[DFT (r2SCAN)] hexagonal mercury niobium sulfide (HgNbS₂) in P6̄m2: crystal density = 6.72 g/cc, E_hull (compound itself excluded from the hull) = 31 meV per atom, E_coh = 4.11 eV per atom, density of states at the Fermi level = 0.52 per eV per atom
[DFT (r2SCAN)] trigonal intermetallic Y₂NiGa₃ in P3m1: formation energy from the elements = -0.69 eV per atom
[r²SCAN+rVV10] tetragonal magnesium indium chloride (MgIn₂Cl₄) in I4/mmm: volume = 27.0 Å³/atom
[r²SCAN+rVV10] trigonal Ge₄Te₃I₂ in P3̄m1: volume = 29.3 Å³/atom
[hybrid DFT (HSE06)] BeAsP in P21: formation energy from the elements = -0.25 eV per atom
[r²SCAN+rVV10, from the Fermi surface] rhombohedral lithium aluminum hydride (Li₅Al₆H₄) in R3̄m: mean plasma energy ħω_p = 5.78 eV
[DFT (PBEsol)] tetragonal lanthanum rhodium germanide (LaRh₂Ge₂) in I4/mmm: minimum eigenvalue of the electron-phonon resistivity tensor ρ_e-ph at 300 K = 14.96 μΩ cm, resistivity anisotropy ρ_max/ρ_min = 2.59, Ziman resistivity ρ_e-ph at T = 77 K = 4.23 μΩ cm, phonon-limited TCR at 300 K = 0.36 % per K, τ_Drude(300 K) = 12.3 fs, PBEsol plasma energy = 3.96 eV
[an optimally tuned hybrid (PBE-based, with a spin-orbit correction)] HBTeO4 in P1: theoretical E_g,dir − E_g,fund (OT hybrid functional) = 0.24 eV
[DFT (r2SCAN)] TiAl3-type Pd3In in I4/mmm: minimum eigenvalue of the electron-phonon resistivity tensor ρ_e-ph at 300 K = 3.77 μΩ cm, resistivity anisotropy ρ_max/ρ_min = 1.32, phonon contribution to the resistivity at 77 K (Ziman formula, r2SCAN meta-GGA) = 0.81 μΩ cm, temperature coefficient of the phonon-limited resistivity at 300 K in r2SCAN = 0.352 % per K, τ_Drude (300 K, r2SCAN) = 31.1 fs, unscreened plasma frequency ω_p from the r²SCAN functional = 5.91 eV
[the Bethe-Salpeter equation (on r²SCAN's bands)] CsSbO2 in C2/c: lowest singlet exciton binding energy from the Bethe–Salpeter equation = 0.931 eV, energy offset ΔE of the lowest optically bright exciton from the lowest singlet state = 494 meV, offset above S_1 of the lowest singlet exciton that is not optically dark = 494 meV, first bright exciton's total oscillator strength = 0.23 per nm³, lowest bright exciton oscillator strength for optimally polarised light = 0.7 per nm³, exciton singlet–triplet splitting = 484.0 meV
[G₀W₀@r²SCAN] monoclinic Li₁₃(PNO₃)(PO₄)₃ in Pm, gap: G0W0: minimum vertical gap from one-shot GW before the excitonic correction = 7.36 eV
[PET-MAD, harmonic, on a structure that the potential relaxed and DFT didn't] tetragonal KBiOF₂ in P4/nmm: frequency of the softest zone-centre optic mode with a machine-learning interatomic potential (negative when imaginary) = -50 cm^-1, highest Γ-point phonon frequency without LO-TO splitting (machine-learning potential) = 550 cm^-1, lowest phonon frequency at cell-doubling wavevectors from a machine-learning potential (negative if imaginary) = -63 cm^-1, frequency of the most unstable phonon mode with a machine-learned interatomic potential (negative, or 0 if all modes are stable) = -63 cm^-1, maximum phonon frequency (machine-learning potential) = 583 cm^-1